At the r2SCAN level, hexagonal Pb₃NiEr₅ (P6₃/mcm) shows a states at the Fermi level per eV per atom of its element (Er 5d) of 0.95, a states at the Fermi level per eV per atom of its element (Ni 3d) of 0.39, a states at the Fermi level per eV per atom of its element (Pb 6s) of 0.018 and a states at the Fermi level per eV per atom of its element (Pb 6p) of 0.21. According to r2SCAN, AgBiMo4O14 (I4) has an electron density of states mass of 5.6 m_e, an effective density of conduction states at 300 K of 3.3e+20 per cm³, a distance to the next conduction band of 0.08 eV, a hole density of states mass of 27 m_e, an effective density of valence states at 300 K of 3.5e+21 per cm³ and a distance to the next valence band of 0.24 eV. According to r2SCAN, YHSe (P-6m2) has an electron effective mass of 0.28 electron masses. At the r2SCAN level, monoclinic PuPaCa₂N₄ (P2/m) shows a plasma frequency of 1.11 eV, a rms Fermi velocity of 2.79 ×10⁵ m/s, a resistivity times mean free path of 120 ×10⁻¹⁶ Ω m², a lowest plasma frequency of 0.70 eV, a highest plasma frequency of 1.57 eV and a resistivity times mean free path along best axis of 61.1 ×10⁻¹⁶ Ω m². At the r2SCAN+rVV10 level, Tl2AgUSe4 (P2/m) shows an electrons per atom (filled shells, U 5f) of 2.9, a band centre from the valence band top (filled shells, U 5f) of -1.26 eV, an electrons per atom (filled shells, Se 4p) of 4.4 and a band centre from the valence band top (filled shells, Se 4p) of -2.67 eV. According to r2SCAN+rVV10, La3YSb2 (Immm) has a magnetisation of 0.14 T and a spin polarisation at Fermi level of 0.0 %. At the r2SCAN level, tetragonal RuNi₂YB (P4/mmm) shows a field gradient Vzz (Y) of 4.40 ×10²¹ V/m², a field gradient's asymmetry (Y) of 0.00, a field gradient Vzz (Ni) of 1.01 ×10²¹ V/m², a field gradient's asymmetry (Ni) of 0.78, a quadrupole coupling size (Ni) of 3.95 MHz and a highest NQR line (Ni) of 2.17 MHz. At the r2SCAN level, tetragonal CuCaSrO₂Cl₂ (I4mm) shows a distance to the next valence band of its spin of 0.83 eV. At the r2SCAN+rVV10 level, monoclinic C₈H₁₀O₃ (P2₁) shows a distance to the next valence band of 0.13 eV. According to r2SCAN, monoclinic MoTi₅C₆ (C2/m) has an interband ε2 (3 eV) of 25 and an interband ε2 (5 eV) of 12. At the r2SCAN level, tetragonal ordered Ta₀.₅Nb₂.₅W₂ (P4/mmm) shows a reflectance (450 nm) of 53 %, a reflectance (550 nm) of 55 %, a reflectance (633 nm) of 58 % and a reflectance (650 nm) of 58 %. At the r2SCAN+U level, Li4FeNbTe2O12 (P1) shows a volume of 10.2 Å³ per atom.